O7 P3 (Pnma) was studied in r2SCAN+rVV10, where its theoretical electronic band gap equals 5.41 eV.